| Compound | Symmetry | Case | Method | Remark | Isotropic ⁵⁷Fe hyperfine coupling constant A_iso [MHz] | ⁵⁷Fe dipolar hyperfine parameter A_dip (A∥ = A_iso + 2A_dip) [MHz] |
|---|---|---|---|---|---|---|
| wurtzite GaN | P63mc | As on N's site next to Fe on Ga's site, charge +1, spin 2, about C3v symmetry, nucleus: Fe with 3 N at 1.91 Å and 1 As at 2.30 Å, part of the defect and with the most spin | PBEsol on HSE06 geometries | transition-metal guests' couplings missed their lab check; may be spin-contaminated; the orbital term is left out, and may be large | -8.74 | -3.47 |